First-principles data

With PBE, we obtain for the chromium niobium oxide CrNbO₄ (Cmmm) (in the TiNbO₄ lattice) an avg. NN distance rNN of 1.999 Å and a mean distance between the chromium site and the 6 closest atoms of 2.016 Å.

With r2SCAN, we obtain for a two-dimensional (2D) nanosheet of ZrNCl (uniaxially strained in-plane by -0.75%, normal to a shortest lattice vector) an avg. NN distance rNN of 2.333 Å, a thickness d from the bottommost to the topmost atom of 6.243 Å, a smallest first-neighbour distance of zirconium of 2.127 Å, a distance from zirconium to the furthest atom in its first coordination sphere of 2.173 Å and an in-plane strain perpendicular to the loading direction of 0.319 %.